TlTmSe₂ in R3̄m, mobile electrons by HSE06 hybrid DFT => Seebeck coefficient at 600 K (doping 1e+18 per cm³) -667 μV/K, Seebeck coefficient at 600 K (doping 1e+19 per cm³) -469 μV/K, Seebeck coefficient at 600 K (doping 1e+20 per cm³) -273 μV/K, Seebeck coefficient at 600 K (doping 1e+21 per cm³) -105 μV/K
KSCN in Pbcm, electrons by r²SCAN + spin-orbit coupling => Seebeck coefficient at 600 K (doping 1e+18 per cm³) -680 μV/K, Seebeck coefficient at 600 K (doping 1e+19 per cm³) -482 μV/K, Seebeck coefficient at 600 K (doping 1e+20 per cm³) -287 μV/K, Seebeck coefficient at 600 K (doping 1e+21 per cm³) -114 μV/K
Ni₃Ga₇ in Im3̄m, holes by r²SCAN + spin-orbit coupling (remark: The undoped crystal's own electrons and holes change the coefficient by 10 μV/K or more up to 10²¹ per cm³ at 300 K, up to 10²¹ at 600 K and up to 10²¹ at 900 K, and the second set's often at heavier doping and lower temperature too. Those values, of which some even have their sign reversed, hang on the overlap, and on giving electrons and holes the same relaxation time. HSE06 gives these bands no gap) => Seebeck coefficient at 600 K (doping 1e+18 per cm³) -7 μV/K, Seebeck coefficient at 600 K (doping 1e+19 per cm³) -7 μV/K, Seebeck coefficient at 600 K (doping 1e+20 per cm³) -7 μV/K, Seebeck coefficient at 600 K (doping 1e+21 per cm³) -10 μV/K
Mg₂Si₂As₃P in C2, mobile electrons by HSE06 + spin-orbit coupling => Seebeck coefficient at 600 K (doping 1e+18 per cm³) -454 μV/K, Seebeck coefficient at 600 K (doping 1e+19 per cm³) -262 μV/K, Seebeck coefficient at 600 K (doping 1e+20 per cm³) -119 μV/K